formula & space group & method & result \\
\hline
Hf$_{3}$Pt$_{2}$Al$_{4}$ & C2/m & DFT (r2SCAN) & average QTAIM charge of Hf 1.32 e; average QTAIM charge of Pt -3.38 e; average QTAIM charge of Al 0.70 e \\
Sc$_{3}$Ni$_{2}$Zn & P4/mmm & DFT (r2SCAN) & G 49.2 GPa; Young's modulus 127 GPa; Poisson's ratio 0.29; volumetric mass density 5.32 g/cm^3; K 102 GPa; universal elastic anisotropy index 0.03 \\